compound, space group, case, functional, "avg. 1NN radial relaxation around the defect (+ outward, − inward) [Å]", maximum displacement of a host atom from its unrelaxed position [Å]
ordered In0.5Ga0.25Al0.25N, Cm, "neutral In antisite on the Ga site (InGa) (site 1 of 2), 32-atom supercell", GGA-PBE, 0.150, 0.161